First-principles data

Crystal & Case & Functional & Remark & Stable charge across the gap of amorphous InGa3Zn2O8 [e] \\
\hline
oxygen vacancy near the a-HfO$_2$/a-InGa$_3$Zn$_2$O$_8$ interface & 1.0 Å from interface 1 on the amorphous HfO$_2$ side & TASK & one site in one model; shallow levels aren't counted; includes a wider rearrangement of the stack; a lower structure may be missing & 2 \\